Simulation summary

At the r²SCAN level, Sc35AlSb18P18 [#156] shows a net magnetic moment of 0.00 μB/atom. At the r2SCAN+rVV10 level, ottemannite ditin trisulfide shows a net magnetic moment of 0.00 μB/atom.